{"compound": "dissociation step *CH2OH → *CH2 + *OH on the (110) facet of Mo", "method": "RPBE//rev-vdW-DF2", "remark": "not checked against measurements", "ΔE_r (each adsorbed species calculated separately) [eV]": -1.50}